hydroxylated wurtzite ZnO(0001), with 5.6 bridging OH per nm², N atom (in C5H14NOSn; bonded to 2 C and Sn, and to Zn of the surface) of the adsorbed product of the step O-Sn(iPr)(NMe2)2* + H2O → O-Sn(iPr)(NMe2)(OH)* + HNMe2 (earlier: Sn(iPr)(NMe2)3 binds at O-H and loses NMe2 as HNMe2), coverage 0.92 per nm²
functional: r2SCAN ΔSCF on r2SCAN+rVV10 geometries
remark: its lab check passed, but had no case like this; the slab has an unscreened polarization field; the slab's own field lowers the top's lines by roughly 0.2 eV against the substrate's; the product may have lower forms
N 1s core-level binding energy (CLBE, from the surface's pre-adsorption vacuum level, aligned to one measured peak): 401.43 eV

gallium zinc oxide (amorphous, 1 Ga per 2 Zn), Ga atom (bonded to 6 O; 3.99 Å from the defect) at an O vacancy holding one H (charge +1; as H on metal; the missing O was bonded to 2 Ga and 1 Zn; nearest metals Zn at 1.9 Å, Ga at 2.0 Å, Ga at 2.4 Å, Zn at 3.2 Å and Ga at 3.3 Å)
functional: r²SCAN
remark: not checked against measurements; a learned potential made the glass; without the cell's charged background, about 0.2 eV higher per unit of positive charge; with the core hole its sign may differ
initial-state Ga 1s core-level binding energy shift relative to the Ga average in the defect-free film: 0.00 eV
initial-state ΔBE(Ga 1s) vs. the same atom without the defect: 0.05 eV